gas-phase ion-pair formation e⁻ + S(OH)(OtBu) → S(OtBu)⁺ (as loosely held pieces) + OH⁻ + e⁻ / CCSD(T)//ωB97X-D3(BJ) (remark: not checked against measurements) / thermochemical threshold energy at 0 K: 9.32 eV
gas-phase dissociative electron attachment e⁻ + VCl3(NHtBu) → VCl2(NHtBu)⁻ (rearranged) + Cl / PBE0-D3(BJ)//ωB97X-D3(BJ) (remark: not checked against measurements) / thermochemical threshold energy at 0 K: 1.49 eV
gas-phase dissociative electron attachment e⁻ + BMe3(OMe2) → BMe2(OMe2) + CH3⁻ / B2GP-PLYP-D3(BJ)//ωB97X-D3(BJ) (remark: not checked against measurements) / thermochemical threshold energy at 0 K: 4.18 eV
the gas-phase dissociative ionization e⁻ + PtF(acac) → Pt(acac) + F⁺ + 2 e⁻, acac: acetylacetonato / ωB97M-V//ωB97X-D3(BJ) (remark: not checked against measurements) / thermochemical threshold energy at 0 K: 21.84 eV
the gas-phase ion-pair formation e⁻ + SiCl2(SMe) → SiCl2⁻ + SMe⁺ (rearranged) + e⁻ / r2SCAN-D4//ωB97X-D3(BJ) (remark: not checked against measurements) / thermochemical threshold energy at 0 K: 8.78 eV
gas-phase dissociative electron attachment e⁻ + Ir(NMe2)2 → Ir(NMe2) + NMe2⁻ / CCSD(T)//ωB97X-D3(BJ) (remark: not checked against measurements) / thermochemical threshold energy at 0 K: 3.09 eV
gas-phase dissociative electron attachment e⁻ + Zr(NH2)3(NMe2) → Zr(NH2)2(NMe2) + NH2⁻ / CCSD(T)//ωB97X-D3(BJ) (remark: not checked against measurements) / thermochemical threshold energy at 0 K: 3.51 eV
gas-phase dissociative ionization e⁻ + TeMe(NHtBu) → Te(NHtBu)⁺ + CH3 + 2 e⁻ / B2GP-PLYP-D3(BJ)//ωB97X-D3(BJ) (remark: not checked against measurements; a ground state's spin is unsure) / thermochemical threshold energy at 0 K: 9.49 eV
gas-phase dissociative ionization e⁻ + Zr(OMe)4(SMe2) → Zr(OMe)3(SMe2)⁺ + OCH3 + 2 e⁻ / ωB97M-V//ωB97X-D3(BJ) (remark: not checked against measurements) / thermochemical threshold energy at 0 K: 9.15 eV
the gas-phase dissociative electron attachment e⁻ + Hf(OMe)4(SMe2) → Hf(OMe)3(SMe2) + OCH3⁻ / r2SCAN-D4//ωB97X-D3(BJ) (remark: not checked against measurements) / thermochemical threshold energy at 0 K: 3.47 eV
gas-phase dissociative ionization e⁻ + Cu(nacnac)(C2H4) → Cu(nacnac)⁺ + C2H4 + 2 e⁻, nacnac: N,N'-dimethyl-2,4-pentanediiminato / PBE0-D3(BJ)//ωB97X-D3(BJ) (remark: not checked against measurements) / thermochemical threshold energy at 0 K: 8.04 eV
the gas-phase dissociative electron attachment e⁻ + Y(OH)(OiPr)2 → Y(OH)(OiPr) + OiPr⁻ / PBE0-D3(BJ)//ωB97X-D3(BJ) (remark: not checked against measurements) / thermochemical threshold energy at 0 K: 2.96 eV
the gas-phase ion-pair formation e⁻ + CHF2CF2CHF2 → CHF2CF2⁻ + CHF2⁺ + e⁻, parent molecule: 1,1,2,2,3,3-hexafluoropropane / CCSD(T)//ωB97X-D3(BJ) (remark: not checked against measurements) / thermochemical threshold energy at 0 K: 11.04 eV
gas-phase ion-pair formation e⁻ + MoF5(SMe) → MoF5⁻ + SMe⁺ (rearranged) + e⁻ / B2GP-PLYP-D3(BJ)//ωB97X-D3(BJ) (remark: not checked against measurements) / thermochemical threshold energy at 0 K: 6.28 eV
gas-phase dissociative ionization e⁻ + La(NHMe)3 → La(NHMe)2 + NHMe⁺ (rearranged) + 2 e⁻ / B2GP-PLYP-D3(BJ)//ωB97X-D3(BJ) (remark: not checked against measurements) / thermochemical threshold energy at 0 K: 9.63 eV
gas-phase dissociative electron attachment e⁻ + TeH(NEt2) → Te(NEt2)⁻ + H / CCSD(T)//ωB97X-D3(BJ) (remark: not checked against measurements) / thermochemical threshold energy at 0 K: 0.80 eV
gas-phase ion-pair formation e⁻ + PH(NMe2) → PH⁻ + NMe2⁺ (rearranged) + e⁻ / CCSD(T)//ωB97X-D3(BJ) (remark: not checked against measurements) / thermochemical threshold energy at 0 K: 7.67 eV
gas-phase dissociative ionization e⁻ + As(NEt2)2(OH) → As(NEt2)(OH) + NEt2⁺ (rearranged) + 2 e⁻ / PBE0-D3(BJ)//ωB97X-D3(BJ) (remark: not checked against measurements) / thermochemical threshold energy at 0 K: 7.53 eV
gas-phase dissociative ionization e⁻ + PtHMe(cod) → PtHMe + cod⁺ + 2 e⁻, cod: 1,5-cyclooctadiene / r2SCAN-D4//ωB97X-D3(BJ) (remark: not checked against measurements) / thermochemical threshold energy at 0 K: 10.99 eV
gas-phase ion-pair formation e⁻ + HfI(NMe2)2 → HfI(NMe2)⁻ + NMe2⁺ (rearranged) + e⁻ / B2GP-PLYP-D3(BJ)//ωB97X-D3(BJ) (remark: not checked against measurements) / thermochemical threshold energy at 0 K: 8.99 eV
FeI(CO)₂⁺ + CO + 2e⁻ channel in electron ionization of gas-phase FeI(CO)₃ / CCSD(T)//ωB97X-D3(BJ) (remark: not checked against measurements; a large triples correction; a ground state's spin is unsure) / thermochemical threshold energy at 0 K: 8.81 eV
gas-phase ion-pair formation e⁻ + Ga(OH)(Me-amd)2 → Ga(OH)(Me-amd)⁺ + Me-amd⁻ + e⁻, Me-amd: N,N'-dimethylacetamidinato / PBE0-D3(BJ)//ωB97X-D3(BJ) (remark: not checked against measurements) / thermochemical threshold energy at 0 K: 7.75 eV
gas-phase dissociative ionization e⁻ + NbCl5(NCMe) → NbCl4(NCMe)⁺ + Cl + 2 e⁻, NCMe: acetonitrile / r2SCAN-D4//ωB97X-D3(BJ) (remark: not checked against measurements) / thermochemical threshold energy at 0 K: 9.93 eV
the gas-phase ion-pair formation e⁻ + GeH3(NEt2) → GeH3⁻ + NEt2⁺ (rearranged) + e⁻ / CCSD(T)//ωB97X-D3(BJ) (remark: not checked against measurements) / thermochemical threshold energy at 0 K: 6.54 eV
gas-phase dissociative electron attachment e⁻ + OsCp2 → OsCp⁻ + Cp / CCSD(T)//ωB97X-D3(BJ) (remark: not checked against measurements; a ground state's spin is unsure) / thermochemical threshold energy at 0 K: 5.94 eV
gas-phase dissociative ionization e⁻ + Cu(acac)(NMe3) → Cu(NMe3)⁺ + acac + 2 e⁻, acac: acetylacetonato / r2SCAN-D4//ωB97X-D3(BJ) (remark: not checked against measurements) / thermochemical threshold energy at 0 K: 9.89 eV
the gas-phase ion-pair formation e⁻ + Mn(iPr-amd)2 → Mn(iPr-amd)⁺ + iPr-amd⁻ + e⁻, iPr-amd: N,N'-diisopropylacetamidinato / B2GP-PLYP-D3(BJ)//ωB97X-D3(BJ) (remark: not checked against measurements) / thermochemical threshold energy at 0 K: 8.05 eV
gas-phase dissociative ionization e⁻ + TaCl4(NMe2) → TaCl4 + NMe2⁺ (rearranged) + 2 e⁻ / ωB97M-V//ωB97X-D3(BJ) (remark: not checked against measurements) / thermochemical threshold energy at 0 K: 8.90 eV
gas-phase dissociative ionization e⁻ + LaH(NMe2)2 → La(NMe2)2 + H⁺ + 2 e⁻ / PBE0-D3(BJ)//ωB97X-D3(BJ) (remark: not checked against measurements) / thermochemical threshold energy at 0 K: 16.41 eV
gas-phase dissociative ionization e⁻ + Mo(CO)5(NMe3) → Mo(CO)5⁺ + NMe3 + 2 e⁻ / ωB97M-V//ωB97X-D3(BJ) (remark: not checked against measurements; far from the other functionals) / thermochemical threshold energy at 0 K: 9.15 eV
gas-phase dissociative electron attachment e⁻ + As(NEtMe)2(OH) → As(NEtMe)2 + OH⁻ / B2GP-PLYP-D3(BJ)//ωB97X-D3(BJ) (remark: not checked against measurements) / thermochemical threshold energy at 0 K: 1.90 eV
the gas-phase dissociative ionization e⁻ + BCpMe2 → BMe2⁺ + Cp + 2 e⁻ / PBE0-D3(BJ)//ωB97X-D3(BJ) (remark: not checked against measurements) / thermochemical threshold energy at 0 K: 9.61 eV